Computed values

compound & symmetry & case & functional & remark & result \\
\hline
InAl2P3 & P3m1 & - & r2SCAN & - & calculated band gap 1.58 eV \\
lutetium platinum silicide LuPtSi & Pnma & - & PBEsol & - & formation energy per atom -1.23 eV per atom \\
barium tantalum phosphide BaTaP2 & R-3m & - & HSE06 & without LO-TO splitting & highest optical phonon frequency at Γ 363 1/cm \\
InB3Sb2As2 & Amm2 & under biaxial strain of -4.5% in the (001) plane, other dimensions fixed & MACE-MPA-0 (machine-learned potential) & without LO-TO splitting & highest optical phonon frequency at Γ 522 1/cm \\
Ta4Se3S5 & P3m1 & - & HSE06+D3(BJ) & - & V/N 18.9 Å^3/atom \\
BaNbNO2 & P4mm & - & LAK & doubtful: it includes the strain energy of another functional's geometry & formation energy per atom -2.60 eV per atom \\
bromosilane & Cmc2_1 & P = 4 GPa & LDA & doubtful: it relaxed to a cell whose proportions differ from the given one's by over 8%; without LO-TO splitting & highest optical phonon frequency at Γ 2261 1/cm \\
ZnCd4S2Te3 & R3m & - & HSE06 & - & calculated smallest direct gap 0.950 eV \\
intermetallic V3Al & Pm-3n & - & vdW-DF-C09 & doubtful & formation energy per atom -0.11 eV per atom \\
Ba3SeO6 & R-3 & - & PBEsol & - & elastic constant C33 148.8 GPa; elastic constant C44 41.40 GPa; Poisson's ratio (Hill) 0.390; polycrystalline P-wave velocity 4.714 km s⁻¹; polycrystalline transverse sound velocity 2.005 km s⁻¹; Θ_D (elastic) 270.4 K \\
Li2AlBSe4 & I-4 & - & PET-OMAD-S (machine-learned potential) & without LO-TO splitting & highest optical phonon frequency at Γ 569 1/cm \\
magnesium zinc oxide MgZnO2 & C2/m & P = 10 GPa & PET-MAD-S 1.6 (machine-learned potential) & - & isotropic average of the lattice thermal conductivity tensor at room temperature 13.21 W/(m·K); lattice thermal conductivity (κ_xx + κ_yy + κ_zz)/3 at room temperature with one isotope per element 13.56 W/(m·K) \\
CdZn4Se4Te & Cm & - & r2SCAN & - & calculated smallest direct gap 1.369 eV \\
cubic perovskite BaMoO3 & - & +0.5% uniaxial deformation along [001] & PET-OMat-S (machine-learned potential) & - & strain energy E_s 0.186 meV/atom; uniaxial stress σ (positive in tension) 0.654 GPa \\
rock-salt zirconium nitride & Fm-3m & +2.25% shear, axes [001] and [110] & AM05 & without LO-TO splitting & highest optical phonon frequency at Γ 496 1/cm \\
Mg2SCl2 & R-3m & - & HSE06+BSE & - & refractive index at λ = 589 nm from the Bethe–Salpeter equation 2.086 \\